DFT results

tetragonal Pd2 Sn2 Ti1 Zr1 [P-4m2, tetragonal]
functional: GGA-PBEsol
formation energy referenced to the F-43m phases of TiPdSn and ZrPdSn: 12.63 meV atom⁻¹